HSE06 hybrid DFT run on Mn2Se6Ti in P-3m1, external pressure of 4 GPa finished: largest atomic spin magnetic moment = 3.646 Bohr magnetons